Computed values

Calculations on tricarbonyl(trimethylenemethane)ruthenium adsorbed on a full inhibitor layer of (dimethylamino)dimethyl(octyl)silane (bound by SiMe2(nOct)(NMe2) + H* → SiC10H23* + C2H7N; 0.7 per nm²) on methylated amorphous SiO2 (a model of SiOCH), with 2.8 Si-CH3 and 1.4 OH per nm² (1.45 nm² cell, gas at 10 Pa) with transition-state theory on ωB97M-V//r2SCAN+rVV10 (remark: not checked against measurements; one patch of a glass that a learned potential made; the slab may have a lower form; with estimated vibrations) yield a log10 of the equilibrium fractional coverage by the intact molecule, ignoring reactions (250 °C) of -8.8.
With transition-state theory on HSE06-D3(BJ)//r2SCAN+rVV10, we obtain for H2 adsorbed on amorphous Al2O3 with 7.2 OH per nm², carrying the product of O-H* + WF6 → O-WF5* + HF (cell footprint 1.11 nm², gas pressure set to 10 Pa) (remark: not checked against measurements; one patch of a glass that a learned potential made; the precursor's own reaction is doubtful; the slab has a lower form) a log10 of the equilibrium fractional coverage by the intact molecule, ignoring reactions (250 °C) of -8.0.
Calculations on bis(cyclopentadienyl)dihydridomolybdenum adsorbed on a full inhibitor layer of bis(dimethylamino)dimethylsilane (bound by SiMe2(NMe2)2 → SiC4H12N* + C2H6N*; 1.3 per nm²) on bare tungsten(110) (cell footprint 1.48 nm², gas pressure set to 10 Pa) with transition-state theory on optB88-vdW//r2SCAN+rVV10 (remark: not checked against measurements; with estimated vibrations) yield a log10 of the equilibrium fractional coverage by the intact molecule, ignoring reactions (250 °C) of -6.1.
With transition-state theory on rev-vdW-DF2//r2SCAN+rVV10, we obtain for HfI4 adsorbed on a full inhibitor layer of pyridine (bound by pyridine → pyridine*; 2.5 per nm²), less one molecule per cell, on bare Ru(0001) (1.57 nm² cell, gas at 10 Pa) (remark: not checked against measurements; the inhibitors move aside, over an unknown barrier; with estimated vibrations) a log10 of the equilibrium fractional coverage by the intact molecule, ignoring reactions (250 °C) of 0.0.
With transition-state theory on rev-vdW-DF2//r2SCAN+rVV10, we obtain for tetrakis(dimethylamido)titanium adsorbed on a full inhibitor layer of acetylacetone (enol) (bound by Hacac + NH2* → C5H7O2* + NH3; 3.4 per nm²), less one molecule per cell, on amorphous Si3N4 with 4.3 NH2 and 4.3 NH per nm² (1.16 nm² cell, gas at 10 Pa) (remark: not checked against measurements; one patch of a glass that a learned potential made; the slab has a lower form; with estimated vibrations) a log10 of the equilibrium fractional coverage by the intact molecule, ignoring reactions (250 °C) of -12.3.
Calculations on triethylaluminium adsorbed on a full inhibitor layer of butanethiol (bound by BuSH → C4H9S* + ½ H2; 5.9 per nm²) on bare molybdenum(110) (cell footprint 1.54 nm², gas pressure set to 10 Pa) with transition-state theory on optB88-vdW//r2SCAN+rVV10 (remark: not checked against measurements; with estimated vibrations) yield a log10 of the equilibrium fractional coverage by the intact molecule, ignoring reactions (250 °C) of -7.3.
With transition-state theory on rev-vdW-DF2//r2SCAN+rVV10, we obtain for isopropoxodimethylaluminium adsorbed on bare TiN(100) (1.16 nm² cell, gas at 10 Pa) (remark: not checked against measurements) a log10 of the equilibrium fractional coverage by the intact molecule, ignoring reactions (250 °C) of 0.0.